Calculated properties

crystal & space group & case & method & remark & result & observed \\
\hline
orthorhombic ordered Nb2WSi0.5Ge1.5 & Amm2 & - & r2SCAN & - & density of states within about 0.4 eV of the Fermi level 0.562 states/eV per atom; shear modulus (Hill average) 112.2 GPa; Young's modulus (Hill average) 285.7 GPa; energy of mixing from Nb2WSi2 and Nb2WGe2 in the P4/mbm structure -0.144 meV/atom; Poisson's ratio (Hill average) 0.273; longitudinal speed of sound in a polycrystal 5.919 km/s & - \\
Mn2AuN & R-3m & (11-20) surface, 7.2 Å film & r2SCAN & doubtful: it includes the strain energy of another functional's geometry & surface energy 1.46 J/m² & - \\
trigonal Ga12Al6O2N13As3 & P3 & large pair separation & AM05 & - & density of states within about 0.4 eV of the Fermi level 0.100 states/eV per atom & - \\
rhombohedral Ru2IrNiAl4 & R-3m & neutral iridium-on-aluminum antisite (8-fold site), 32-site supercell, all Δμ = 0 relative to the elemental phases & r2SCAN & - & defect formation energy 2.94 eV & - \\
tetragonal ordered Zr0.75Ti0.25N & I4/mmm & (100) face, film 9.0 angstroms in thickness & HSE06 & - & density of states within about 0.2 eV of the Fermi level 0.338 states/eV per atom & - \\
VTc & Pm-3m & (110) surface, 6.3 Å film & r2SCAN & - & density of states within about 0.2 eV of the Fermi level 0.827 states/eV per atom & - \\
MgPt5Al2 & I4/mmm & (100) surface, 10.0 Å film & HSE06 & - & calculated band gap 0.00 eV & - \\
ZrTi2MoGe2 & P4mm & - & PBEsol & - & density of states within about 0.4 eV of the Fermi level 0.667 states/eV per atom; shear modulus (Hill average) 70.39 GPa; Young's modulus (Hill average) 184.1 GPa; elastic constant C11 214.2 GPa; elastic constant C12 152.9 GPa; elastic constant C13 99.71 GPa & - \\
monoclinic BaGaSnSb3 & P21/m & neutral antimony monovacancy (next to 3 Sn), 24-site supercell & AM05 & - & density of states within about 0.4 eV of the Fermi level 0.310 states/eV per atom & - \\
Fe2Ir3 & R-3m & - & r2SCAN & - & calculated band gap 0.00 eV & - \\
tetragonal ZrS (zirconium monosulfide) & I41md & substitutional titanium on the zirconium site, 1/18 substitution & GW (G₀W₀@HSE06) & doubtful & calculated widest gap near the Fermi level 0.286 eV; calculated gap between filled and empty levels 0.286 eV & undoped ZrS (NaCl type, Fm-3m): band gap = 0 eV (a metal, no gap) \\
hexagonal Ba4Zn3F14 & P-62m & - & SevenNet-0+D3(BJ) (machine-learned potential) & - & elastic constant C44 24.62 GPa; highest zone-centre vibration of the computed cell 442.0 cm⁻¹; Poisson's ratio (Hill average) 0.334; longitudinal speed of sound in a polycrystal 4.325 km/s; transverse speed of sound in a polycrystal 2.159 km/s; elastic Debye temperature 286.9 K & - \\
hexagonal WNi2 & P6/mmm & - & AM05 & without LO-TO splitting & top optical phonon 343 cm⁻¹ & - \\
2H-YCuO2 & - & substitutional manganese on the copper site, 1/8 substitution & PBEsol & - & substitution energy 0.23 eV & - \\
tetragonal ordered AlAs0.8P0.2 & I-4 & - & PET-OMat-S+D3(BJ) (machine-learned potential) & - & volume 22.2 Å³ per atom & - \\
hexagonal MoCo5 & P-62m & (10-10) face, film 7.5 angstroms in thickness & PBEsol & - & surface energy 3.26 J/m² & - \\